A surface Al atom (bonded to 6 Ni and 2 Al, and to O of the adsorbate; 0.2 Å above the adsorbate-free surface's top heavy atom; one of 2 alike) beside intact adsorbed MoO2Cl2 on clean (110)-oriented NiAl surface (coverage 1.08 per nm²) was studied in RPBE ΔSCF on r²SCAN+rVV10 geometries (remark: its lab check passed, but had no case like this; its calibration, in a metal, may not carry over), where its Al 2p3/2 core-level binding energy relative to E_F (calibrated against one experimental peak) equals 72.87 eV.